r²SCAN+SOC predicts that holes in Ba2BiO4 (P1) (remark: The undoped crystal's own electrons and holes change the coefficient by 10 μV/K or more up to 10¹⁹ per cm³ at 300 K, up to 10²⁰ at 600 K and up to 10²⁰ at 900 K, and the second set's often at heavier doping and lower temperature too. Those values, of which some even have their sign reversed, hang on the gap, and on giving electrons and holes the same relaxation time. r2SCAN usually makes a gap too narrow. HSE06 gives these bands a gap of 0.59 eV) has a thermoelectric power (TEP) at 900 K with doping of 1e+18 per cubic centimetre of -95 uV/K, a thermoelectric power (TEP) at 900 K with doping of 1e+19 per cubic centimetre of -76 uV/K, a thermoelectric power (TEP) at 900 K with doping of 1e+20 per cubic centimetre of 92 uV/K and a thermoelectric power (TEP) at 900 K with doping of 1e+21 per cubic centimetre of 62 uV/K.